Calculated properties

Compound  Symmetry  System  lab value  Method  Theoretical band gap [eV]
Ge3SnS2Te2  P4/mmm  at 1.5 GPa  -  DFT (PBEsol)  0.00
orthorhombic AgAlCd$_{2}$S$_{4}$  Pmn2$_{1}$, orthorhombic  -  -  DFT (PBE)  1.50
orthorhombic SiS2  Ibam  -2.25% uniaxial strain along [010], other dimensions held  -  HSE06 hybrid DFT  3.70
rhombohedral CoNi$_{3}$Si$_{4}$  R3, rhombohedral  +2% biaxial strain in the (0001) plane, other dimensions held  -  DFT-LDA  0.00
orthorhombic O$_{6}$Pb$_{2}$SnTi  Pmm2, orthorhombic  -  -  r2SCAN meta-GGA  2.39
tetragonal CoNi$_{2}$Si$_{6}$  I4/mmm, tetragonal  -  -  revPBE  0.00
ilmenite NaO$_{3}$Sb  -  -  band gap 3.6 eV (ilmenite)  WC  2.84
trigonal CdMgS$_{3}$Zn  P3m1, trigonal  -  -  PW91  0.80